The (100) surface of CaPtH4 in Immm (11.6 Å film) was studied in r2SCAN, where its E_vac − E_CBM equals 3.6 eV.
Within HSE06, the N3 Sc2 Y1 (100) surface in P4/nmm (d_slab = 9.8 Å) is found to have an E_vac − E_CBM of 2.1 eV.
The (100) surface of GaAlBAs3 in Imm2 (3.8 Å film) was studied in vdW-DF3-opt2, where its E_vac − E_CBM equals 3.9 eV.
Within r2SCAN, the Cs1 Ga1 Hg2 Se4 (001) surface in I222 (d_slab = 4.6 Å) is found to have an E_vac − E_CBM of 3.1 eV.